Computed values

Σ5 (310)[001] symmetric tilt grain boundary in fcc Cu, uniaxial strain along the GB normal at 0 K with no lateral strain, 40-site bicrystal supercell, shortest dimension 3.6 Å, 12 Å between GBs, E_cut = 450 eV, zero strain at the clean bicrystal length, positive in tension / r2SCAN (remark: not fully relaxed) / stress along the loading direction at 16.5% strain 10.7 GPa / stress along the loading direction at 18% strain 11.9 GPa
Σ3 (111)[1-10] symmetric tilt grain boundary in bcc Mo, uniaxial strain along the GB normal at 0 K with no lateral strain, 30-site bicrystal supercell, shortest dimension 4.5 Å, 14 Å between GBs, E_cut = 520 eV, zero strain at the clean bicrystal length, positive in tension / PBEsol / stress along the loading direction at 18% strain 36.3 GPa / stress along the loading direction at 21% strain 38.6 GPa / stress along the loading direction at 22.5% strain 39.6 GPa
Ni substituting for W at the Σ7 (321)[-111] symmetric tilt grain boundary in bcc W, Ni at one atom per 0.38 nm² of GB, loading along the GB normal at 0 K, no Poisson relaxation, 60-site bicrystal cell, narrowest dimension 5.5 Å, GB separation 13 Å, strain from clean bicrystal length L_0, σ > 0 in tension / PBEsol / stress along the loading direction at 0% strain 7.0 GPa / stress along the loading direction at 3% strain 17.5 GPa / stress along the loading direction at 6% strain 25.8 GPa / stress along the loading direction at 9% strain 31.9 GPa / stress along the loading direction at 9.75% strain 33.0 GPa